Calculated properties

At the DFT (PBEsol) level, orthorhombic vanadium niobium tantalum oxide VNb2TaO8 (Imm2, #44) (remark: not the ground state) shows a magnetic moment per atom of 0.24 μB/atom.